Computed values

TaN (P-62m), Au migration by the interstitial mechanism / DFT-r2SCAN (remark: not checked against measurements; may not be converged with the cell's size) / formation energy of the highest transition state for Au migration, referenced to bulk Au: 13.06 eV